We ran PBEsol+DMFT on a Mn dopant on a Cr site (Mn<sub>Cr</sub>) in CrTaC<sub>2</sub> (R-3m) (25% Mn) and found that its largest lasting moment of a d shell in the paramagnet is 1.611 μB and its largest instantaneous moment of a d shell is 2.352 μB. When the HfTaB<sub>4</sub>(11-20) surface (P6/mmm) (7.8 Å film) is calculated with HSE06, the theoretical band gap is 0.0 eV. When a thin film exposing the (100) face of MoFePtNi (about 7 Å thick) is calculated with PBEsol, the magnetic moment is 0.5 μB/atom. We ran HSE06 on the (11-20) surface of RbMgRhCl6 (P312) (9.4 Å film) and found that its theoretical smallest direct gap is 2.559 eV. When Ba<sub>2</sub>LiAg<sub>3</sub>Ge<sub>4</sub> (P-4m2) is calculated with PET-OMat-S (machine-learned potential), the elastic constant C44 is 24.65 GPa, the highest zone-centre vibration of the computed cell is 302.6 cm⁻¹, the Poisson's ratio (Hill average) is 0.313, the longitudinal speed of sound in a polycrystal is 3.543 km/s, the transverse speed of sound in a polycrystal is 1.847 km/s and the elastic Debye temperature is 214.1 K. We ran PBEsol on a neutral native Al interstitial (Al<sub>i</sub>) in CoPt<sub>2</sub>Al<sub>4</sub> (R-3m) (28-atom cell, from the pure elements) and found that its formation energy is 1.6 eV. When neutral In on the Cu site (In<sub>Cu</sub>) (site 2 of 2) in Cu<sub>6</sub>Zn<sub>6</sub>In (C2/m) (26-atom cell, from the pure elements) is calculated with PBEsol (remark: doubtful), the formation energy is 1.3 eV. We ran optB88-vdW on a neutral Se vacancy (V<sub>Se</sub>) (site 1 of 3) in Zn<sub>3</sub>Se<sub>2</sub>Te (C222) (24-atom cell, from the pure elements) (remark: doubtful: it includes the strain energy of another functional's geometry) and found that its formation energy is 3.8 eV. When a neutral Au vacancy (next to 10 Au) in BaAu11Zn (P-1) (26-atom cell, from the pure elements) is calculated with PBEsol, the formation energy is 0.7 eV. When an As dopant on a Sn site (As<sub>Sn</sub>) (site 2 of 4) in La<sub>3</sub>Ru<sub>2</sub>Sn<sub>7</sub> (P2/m) (1 in 14) is calculated with BEEF-vdW (remark: doubtful: it includes the strain energy of another functional's geometry), the substitution energy is -0.4 eV. We ran Stillinger-Weber (force field) on Cd4S3Te (Cm) and found that its volume is 27 Å³/atom. When the (100) surface of Co3Ni8 (C2/m) (11.3 Å film) is calculated with r2SCAN, the surface energy is 2.7 J/m2. When TaAsO5 (P4/n) is calculated with r2SCAN+D3(BJ), the theoretical smallest direct gap is 4.392 eV. We ran PET-OMAD-S (machine-learned potential) on a Si dopant on a Ge site (Si<sub>Ge</sub>) in BaNi<sub>2</sub>Ge (P6<sub>3</sub>/mmc) (1 in 8) and found that its substitution energy is -0.3 eV. When CsZnI<sub>3</sub> (C2/m) is calculated with HSE06, the formation energy is -1.2 eV/atom. When MoWSb<sub>3</sub> (Cm) is calculated with SCAN, the density of states within about 0.4 eV of the Fermi level is 0.451 states/eV per atom. We ran r2SCAN on HfZrSe<sub>2</sub>Te<sub>2</sub> (Pm) and found that its theoretical band gap is 0.0 eV. We ran HSE12+SOC on the MgLaZn<sub>2</sub>In(100) surface (I-4m2) (8.8 Å film) (remark: doubtful: it includes the strain energy of another functional's geometry) and found that its surface energy is 1.1 J/m2. When MgPb7Se4S4 (Cm) is calculated with PET-OMAD-S (machine-learned potential), the shear modulus (Hill average) is 23.65 GPa, the Young's modulus (Hill average) is 60.95 GPa, the highest zone-centre vibration of the computed cell is 223.2 cm⁻¹, the energy of mixing from MgPb7Se8 and MgPb7S8 in the C2/m structure is 7.479 meV/atom, the Poisson's ratio (Hill average) is 0.289 and the longitudinal speed of sound in a polycrystal is 3.231 km/s. We ran HSE06 on the LuCuAs<sub>2</sub>(100) surface (P4/nmm) (3.8 Å film) (remark: doubtful) and found that its theoretical smallest direct gap is 0.630 eV. We ran AK13 on neutral Mg on the Nb site (Mg<sub>Nb</sub>) (site 1 of 2) in MgZrNb<sub>2</sub>O<sub>8</sub> (C2) (24-atom cell) and found that its net spin moment of the cell is 2.999 μB and its largest spin moment on one atom is 0.670 μB. When a Se dopant on a Te site (Se<sub>Te</sub>) in Ga<sub>2</sub>S<sub>2</sub>Te (I4<sub>1</sub>md) (1 in 6) is calculated with HSE06, the theoretical widest gap near the Fermi level is 3.005 eV and the theoretical gap between filled and empty levels is 3.005 eV. When the (110) surface of ZrRhCuIn (F-43m) (11.3 Å film) is calculated with PET-OMAD-S (machine-learned potential), the surface energy is 1.5 J/m2. When the CoPd<sub>3</sub>(110) surface (P4/mmm) (3.8 Å film) is calculated with r2SCAN, the work function is 4.9 eV.